MACE-MPA-0 (machine-learned potential) run on α-cristobalite SiO₂, -0.5% biaxial strain in the (001) plane finished: energy relative to the unstrained structure = 0.154 meV atom⁻¹, average in-plane normal stress (+ tensile, − compressive) = -0.310 GPa
DFT (r2SCAN) run on Al₅C₃N [P6₃mc], +2% biaxial strain in the (0001) plane finished: energy relative to the unstrained structure = 12.14 meV atom⁻¹, average in-plane normal stress (+ tensile, − compressive) = 8.270 GPa
Tersoff (force field) run on GeSi2 [I41/amd], +1% uniaxial strain along [100] finished: energy relative to the unstrained structure = 0.934 meV atom⁻¹, longitudinal stress in uniaxial tension (+) or compression (−) = 1.448 GPa
DFT (r2SCAN) run on HfZr₂SiC₄ [P3m1], +1.5% biaxial strain in the (11-20) plane finished: energy relative to the unstrained structure = 5.693 meV atom⁻¹, average in-plane normal stress (+ tensile, − compressive) = 4.128 GPa
r2SCAN+D3(BJ) run on ordered CdS₀.₂₅Se₀.₇₅ [R3m], +1% biaxial strain in the (0001) plane finished: energy relative to the unstrained structure = 1.505 meV atom⁻¹, average in-plane normal stress (+ tensile, − compressive) = 0.875 GPa
TM run on Cs₃TlF₄ [R3m], +2% biaxial strain in the (0001) plane finished: energy relative to the unstrained structure = 1.381 meV atom⁻¹, average in-plane normal stress (+ tensile, − compressive) = 0.574 GPa
DFT (LDA) run on BaCa3Ge8 [R32], -3% uniaxial strain along [0001] finished: energy relative to the unstrained structure = 5.887 meV atom⁻¹, longitudinal stress in uniaxial tension (+) or compression (−) = -2.688 GPa
DFT (r2SCAN) run on ordered Ba₀.₅Sr₀.₅Te [R3̄m], +3% uniaxial strain along [11-20] finished: energy relative to the unstrained structure = 4.636 meV atom⁻¹, longitudinal stress in uniaxial tension (+) or compression (−) = 1.218 GPa
PET-OMat-S+D3(BJ) (machine-learned potential) run on ZnSiN₂ [R3m], -0.5% biaxial strain in the (10-10) plane finished: energy relative to the unstrained structure = 0.564 meV atom⁻¹, average in-plane normal stress (+ tensile, − compressive) = -1.786 GPa
DFT-PBEsol run on HfS [I4₁md], -3% biaxial strain in the (001) plane finished: energy relative to the unstrained structure = 32.74 meV atom⁻¹, average in-plane normal stress (+ tensile, − compressive) = -10.86 GPa
rVV10 run on Cu₂CrS₄ [P4̄2m], +1% biaxial strain in the (001) plane finished: energy relative to the unstrained structure = 1.473 meV atom⁻¹, average in-plane normal stress (+ tensile, − compressive) = 1.133 GPa
rSCAN run on hexagonal-diamond Ge, +1.2% biaxial strain in the (11-20) plane finished: energy relative to the unstrained structure = 3.391 meV atom⁻¹, average in-plane normal stress (+ tensile, − compressive) = 1.906 GPa